* InTe₂ (P-3m1): r2SCAN elastic tensor component C13 35.47 GPa, elastic tensor component C33 67.37 GPa, elastic tensor component C44 8.54 GPa, Poisson's ratio (Voigt–Reuss–Hill average) 0.372, polycrystalline P-wave velocity 3.136 km/s, isotropic aggregate V_S 1.416 km/s